Simulation summary

Fe in the symmetric tilt Σ3(111)/[1-10] GB of fcc Cu, substituting for Cu on the boundary plane, one solute atom per 0.66 nm² / r2SCAN (remark: this method missed its lab check) / solute segregation energy, referenced to a substitutional site in bulk Cu (negative values favour segregation): 0.04 eV